Simulation summary

Within HSE06, an O vacancy with 2 N in place of 2 O beside it near the interface of amorphous Al2O3 on amorphous SiO2 (1.2 angstroms inside the Al2O3 (amorphous) from interface 1) (remark: one site in one model; includes a wider rearrangement of the stack; this method missed its lab check) is found to have an ε(+1/0) − E_VBM, a-Al2O3 of 1.60 eV.
Within HSE06, N at the O site near the Al0.25Ga0.75N(0001) interface with Al2O3 on top (interface 1, Al0.25Ga0.75N (0001) (Ga face)/amorphous Al2O3, d = 4.7 Å into the Al2O3, site bonded to 3 Al atoms) (remark: one site in one model; a metastable level; includes a wider rearrangement of the stack; this method missed its lab check) is found to have an ε(+1/0) − E_VBM, a-Al2O3 of 1.32 eV and a trap depth below the conduction band of amorphous Al2O3, +1/0 transition of 4.11 eV.
Si in place of C close to the boundary between the Al2O3 film and the 4H-SiC(0001) substrate (C-face (000-1) 4H-SiC/Al2O3 interface 2, 0.5 Å into the 4H-SiC, 1O+3Si coordination) was studied in HSE06 (remark: one site in one model; a metastable level; involves a charge that breaks a bond of the interface's own; not converged with the cell's size; this method missed its lab check), where its ε(-1/-2) − E_VBM, a-Al2O3 equals 3.71 eV and its trap depth below the conduction band of amorphous Al2O3, -1/-2 transition equals 1.73 eV.
Within HSE06, Ga_As point defect close to the Al2O3/GaAs(001) interface, As-terminated on the GaAs side (9.4 Å into the GaAs from interface 2, the lower As-terminated (001) face of GaAs against Al2O3, at a site bonded to 4 Ga) (remark: one site in one model; not converged with the cell's size; this method missed its lab check) is found to have an ε(-1/-2) − E_VBM, a-Al2O3 of 4.44 eV and a trap depth below the conduction band of amorphous Al2O3, -1/-2 transition of 1.00 eV.
Within HSE06, indium vacancy near the Al2O3/In0.5Ga0.5As(110) interface (interface 2 (lower In0.5Ga0.5As (110) vs Al2O3), 7.0 Å into In0.5Ga0.5As, site with 4 As bonds) (remark: one site in one model; the defect moves or rebonds away from this site; this method missed its lab check) is found to have an ε(+1/-2) − E_VBM, a-Al2O3 of 3.82 eV and a trap depth below the conduction band of amorphous Al2O3, +1/-2 transition of 1.62 eV.